First-principles data

formula & symmetry & functional & remark & energy relative to the composition-weighted average of Hf4CN3 and Zr4CN3 in their R-3m forms [meV atom⁻¹] \\
\hline
ordered Hf2.5Zr1.5CN3 & Pm, monoclinic & LDA & doubtful: it includes the strain energy of another functional's geometry & 5.218 \\
HfZr7C2N6 & Pm & revTPSS & doubtful: it includes the strain energy of another functional's geometry & 2.216 \\